DFT results

Ba2PtZn3Sn4 in P-4m2 by r²SCAN => electrons per atom (filled shells, Sn 5s) 1.7, band centre from the Fermi level (filled shells, Sn 5s) -7.33 eV, electrons per atom (filled shells, Sn 5p) 3.5, band centre from the Fermi level (filled shells, Sn 5p) -2.63 eV
Pr2Co15Ga2 in R-3m by r²SCAN => electrons per atom (filled shells, Ga 4p) 2.6, band centre from the Fermi level (filled shells, Ga 4p) -4.38 eV